Simulation summary

NiSn(PO4)2 in P21/m, at 300 K; r2SCAN+U; phonon thermal conductivity (κ<sub>ph</sub>): 7.4 W m⁻¹ K⁻¹; isotopically pure κ<sub>ph</sub>: 7.4 W m⁻¹ K⁻¹; κ<sub>ph</sub> with boundary scattering for 100 nm grains: 4.4 W m⁻¹ K⁻¹; phononic thermal diffusivity: 3.2 mm²/s; C<sub>V</sub> per unit volume: 2.33 MJ/(m³ K); heat-capacity-weighted relative anharmonic linewidth (% of phonon frequency): 1.4
Mg6Bi2AsN in Fm-3m, electrons; r2SCAN + spin-orbit coupling (remark: The undoped crystal's own electrons and holes change the coefficient by 10 μV/K or more up to 10¹⁸ per cm³ at 900 K, and the second set's often at heavier doping and lower temperature too. Those values hang on the gap, and on giving electrons and holes the same relaxation time. r2SCAN usually makes a gap too narrow. HSE06 gives these bands a gap of 0.39 eV); S at carrier concentration 1e+18 cm⁻³ and T = 300 K: -114 μV K⁻¹; S at carrier concentration 1e+19 cm⁻³ and T = 300 K: -49 μV K⁻¹; S at carrier concentration 1e+20 cm⁻³ and T = 300 K: -85 μV K⁻¹
BaMn(PO<sub>4</sub>)<sub>2</sub> in #147; r2SCAN+U; rms vibrational amplitude of barium along a single axis at T = 298 K: 0.092 angstrom; rms vibrational amplitude of manganese along a single axis at T = 298 K: 0.061 angstrom; rms vibrational amplitude of phosphorus along a single axis at T = 298 K: 0.065 angstrom; rms vibrational amplitude of oxygen along a single axis at T = 298 K: 0.089 angstrom
HfCo<sub>2</sub>Si<sub>2</sub> in #139; PBEsol + spin-orbit coupling; Drude plasma energy: 4.4 eV; root mean square electron velocity on the Fermi surface: 0.47 ×10⁶ m/s; N_↑(E<sub>F</sub>) + N_↓(E<sub>F</sub>): 0.44 per eV per atom; dimensionless electron–phonon coupling (EPC) strength λ: 0.22; electron–phonon transport coupling constant λ<sub>tr</sub>: 0.23; phonon energy ħω where cumulative λ<sub>tr</sub>(ω) reaches λ<sub>tr</sub>/2: 18 meV
Pr2ZrS5 in Pnma, at 300 K; r2SCAN; a-axis lattice thermal conductivity of a single 100 nm grain: 1.5 W m⁻¹ K⁻¹; phonon thermal conductivity in the b direction inside one 100 nm grain: 2.4 W m⁻¹ K⁻¹; c-axis lattice thermal conductivity of a single 100 nm grain: 1.9 W m⁻¹ K⁻¹
SrZrF<sub>6</sub> in #67; r2SCAN; vibrational frequency with the highest IR intensity: 476 cm^-1; highest infrared intensity among the vibrational modes: 604 km/mol; ΣI_IR: 2604 km/mol; frequency of the highest polar LO mode: 612 cm^-1
Pb<sub>2</sub>O<sub>3</sub> in #14; r2SCAN + spin-orbit coupling (remark: The undoped crystal's own electrons and holes change the coefficient by 10 μV/K or more up to 10¹⁸ per cm³ at 900 K, and the second set's often at heavier doping and lower temperature too. Those values hang on the gap, and on giving electrons and holes the same relaxation time. r2SCAN usually makes a gap too narrow. HSE06 gives these bands a gap of 1.97 eV); thermopower of the undoped material at 900 K assuming DOS-proportional scattering: -665 μV K⁻¹
Cd<sub>4</sub>Be<sub>3</sub>Si<sub>3</sub>O<sub>12</sub>Se in #218; r2SCAN (remark: without LO-TO splitting); top zone-centre optical mode: 1022 cm^-1
Cd2(SeO3)F2 in Pnma, at 300 K; r2SCAN; frequency at 50% cumulative lattice thermal conductivity: 35 cm^-1; frequency at 90% cumulative lattice thermal conductivity: 131 cm^-1
Ba3Al2Sn2 in Immm; PBEsol + spin-orbit coupling; plasma energy ħω_p along a: 2.8 eV; Drude plasma frequency along b: 2.0 eV; ω<sub>p</sub> (E ∥ c): 0.73 eV
MgZn<sub>2</sub>BeO<sub>4</sub> in #121; r2SCAN; formation energy per atom: -2.23 eV atom⁻¹
LaLuO<sub>3</sub> in #148, n-type carriers; r2SCAN + spin-orbit coupling; S at carrier concentration 1e+18 cm⁻³ and T = 600 K: -584 μV K⁻¹; S at carrier concentration 1e+19 cm⁻³ and T = 600 K: -389 μV K⁻¹; S at carrier concentration 1e+20 cm⁻³ and T = 600 K: -215 μV K⁻¹; S at carrier concentration 1e+21 cm⁻³ and T = 600 K: -116 μV K⁻¹